Calculated properties

## the reaction CH2CHCCH2* → CH2CCHCH* + H* on Rh(111)
optB88-vdW//rev-vdW-DF2 results
remark: not checked against measurements
ΔE_r (each adsorbed species calculated separately): 0.02 eV

## the reaction CH3CHC* → CH2CHC* + H* on N/Ti-terminated TiN(100)
optB88-vdW//rev-vdW-DF2 results
remark: not checked against measurements
ΔE_r (each adsorbed species calculated separately): 0.84 eV